Calculations on (001)-oriented polar orthorhombic HfO<sub>2</sub> (space group Pca2_1) between short-circuited (110)-oriented tungsten electrodes (8 cation planes thick, bcc W strained to fit the film, abrupt single-domain model, polarization counted from cubic fluorite, with 1/2 N added for each outermost cation at its top interface, polarized away from the top interface, planes counted from the interface that the polarization points away from) with r2SCAN+rVV10 (remark: not checked against measurements) yield a mean QTAIM charge of the cations in cation plane 1 of 2.54 e, a mean QTAIM charge of the cations in cation plane 2 of 2.65 e, a mean QTAIM charge of the cations in cation plane 3 of 2.65 e, a mean QTAIM charge of the cations in cation plane 4 of 2.65 e, a mean QTAIM charge of the cations in cation plane 5 of 2.66 e and a mean QTAIM charge of the cations in cation plane 6 of 2.66 e.
With PBEsol on HSE06 geometries, we obtain for Zn<sub>Si</sub> in zinc-blende SiGe (an ordered alloy, charge -1, spin 1/2, about Cs symmetry, nucleus: Ge with 3 Si at 2.38 to 2.41 Å and 1 Zn at 2.39 Å, 3.93 Å from the atom with the most spin, mean of 2 alike) (remark: probably depends on the cell's size; the isotropic part lacks core polarization) an a<sub>iso</sub>(⁷³Ge) of -2.68 MHz and an anisotropic ⁷³Ge hyperfine coupling constant b (A∥ = a + 2b) of -1.37 MHz.
Calculations on the etch step (*N)(*O)2Si(NH2) + HCl(g) → (*N)(*O)SiCl(NH2) + *OH (HCl breaking the Si-O back bond) on a-Si<sub>2</sub>N<sub>2</sub>O (1.7 NH<sub>2</sub> nm⁻², 3.4 OH nm⁻², 3.4 NH nm⁻²) (site: Si, initial bonds: O 1.63 Å, O 1.64 Å, N 1.71 Å, N 1.72 Å, bond broken: 1.63 Å, cell area: 1.18 nm²) with r2SCAN+rVV10 (remark: one patch of a glass that a learned potential made; one site of one small amorphous model; the saddle covers only a later part of the step; the surface is metastable, as it has a lower form; so low a frequency is only rough) yield a lower-bound value of the transition structure's imaginary frequency of 59 1/cm.
With harmonic transition-state theory on r2SCAN+rVV10//rev-vdW-DF2, we obtain for CH<sub>3</sub>NH<sub>2</sub>(ads) → CH<sub>2</sub>NH<sub>2</sub>(ads) + H(ads) on Al/Cu-terminated η2-CuAl(001) in the b < c < a axis setting (remark: the same calculation in rev-vdW-DF2 missed its lab check on barriers) a log10 k<sub>fwd</sub> (s⁻¹) at 200 °C of -3.1, a log10 k<sub>fwd</sub> (s⁻¹) at 300 °C of -0.5, a log10 k<sub>fwd</sub> (s⁻¹) at 400 °C of 1.3, a log10(k<sub>rev</sub>/s⁻¹) at 300 °C, per site at unit coverages of -0.6 and a log10 of the reactive sticking coefficient at 300 °C of -4.9.
Calculations on a Si atom (in H6NSi2; bonded to 3 H and N; one of 2 alike) of reacted trisilylamine (split into H6NSi2 (on Hf) and SiH3 (on O)) on fluorinated m-HfO<sub>2</sub>(001) with 7.6 bridging F/nm² (adsorption density 0.95 nm⁻²) with r2SCAN on r2SCAN+rVV10 geometries (remark: one of several forms of this termination; the surface is metastable, as it has a lower form; other products may be lower) yield a ground-state q<sub>Bader</sub>(Si) of 2.73 e, a Q<sub>Bader</sub> of Si (final state, incl. core-hole charge) of 2.10 e and a number of electrons gained by the adsorbate on core-hole formation from Bader analysis, which overestimates the charge transfer of 0.18.
Calculations on a Ga atom (bonded to 4 O and 1 H; to 4 O without the defect; 1.97 Å from the defect) at an O vacancy holding two H (charge +2; as one H on metal and a hydroxyl; the missing O was bonded to 3 Ga; nearest metals Ga at 2.0 Å, Ga at 2.1 Å, Ga at 2.3 Å, Ga at 2.8 Å and Ga at 3.1 Å) in amorphous In-Ga oxide (In:Ga = 1:2) with r2SCAN meta-GGA (remark: such values missed their lab check; a learned potential made the glass) yield a quadrupole interaction constant C_Q of the ⁷¹Ga nucleus of 23.1 MHz and a η (EFG) of 0.85.
Calculations on the second transition state in the aqueous cleavage of the Si-O bond of Si(CH3)(OH)2-OH (a cluster model of a low-k organosilicate) by water (3 further explicit waters, in pure water, associative path; at this point: Si-O breaks and 2 H transfers) with B3LYP-D4/C-PCM yield a Si-O bond distance (bond to the leaving group) of 1.854 Å and an absolute value of the imaginary frequency of 718 1/cm.
Calculations on the reaction Ga(CH3)3(g) + H* → Ga(CH3)2* + CH4(g) (exchange with a surface group; the molecule's C atom bonds to the surface group's H atom, and the rest of the molecule stays on the surface) at a surface N adatom on GaN(0001)-(2×2):H with N adatoms (1.05 nm² surface cell) with transition-state theory on r2SCAN+rVV10 (remark: not checked against measurements; a lower path may exist) yield a log10 k (s⁻¹) for barrier crossing from the adsorbed state, 700 °C of 7.8, a log10 k (s⁻¹) for barrier crossing from the adsorbed state, 900 °C of 8.7 and a log10 k (s⁻¹) for barrier crossing from the adsorbed state, 1100 °C of 9.3.
Calculations on the reaction HF(g) → F(surface) + 1/2 H2(g) on initially bare Nb(110), after adsorbing 3.3 F per nm² (0.92 nm² cell) with r2SCAN+rVV10 (remark: this method missed its lab check) yield a coverage-averaged reaction energy, 0 → this coverage of -2.33 eV.
Calculations on SiH<sub>2</sub>I<sub>2</sub>* → SiHI<sub>2</sub>* + H* on Ru/Si-terminated CsCl-type RuSi(110) with 7.2 Cl/nm² preadsorbed (surface cell area 0.97 nm²) with RPBE//rev-vdW-DF2 (remark: the layer rearranges into a higher form than its reference, and a lower one may exist; the surface itself rearranges) yield an activation energy of the reverse reaction from the separately adsorbed products of 0.90 eV.
Calculations on cubic gallium antimonide (#216) (pulled along [100] under a steady isostatic pressure of 4 GPa, otherwise free to deform, stress and strain zeroed after pressurization) with r2SCAN meta-GGA yield a [010] lateral strain at a longitudinal tensile strain of 27.5% of -7.0 %, a [010] lateral strain at a longitudinal tensile strain of 28.7% of -7.5 % and a [010] lateral strain at a longitudinal tensile strain of 30% of -8.3 %.
With optB88-vdW//rev-vdW-DF2, we obtain for the reaction SiH3Cl* → SiH2Cl* + H* on Si-terminated tetragonal WSi2(112) precovered with 12.9 O per nm² (1.24 nm² cell) (remark: the same calculation in rev-vdW-DF2 missed its lab check on clean surfaces' barriers; the surface itself rearranges; may include a further rebuilding of the surface) an activation energy of the reverse reaction from the separately adsorbed products of 1.41 eV and an E<sub>a</sub>,app (from the gas-phase reactant) of 0.71 eV.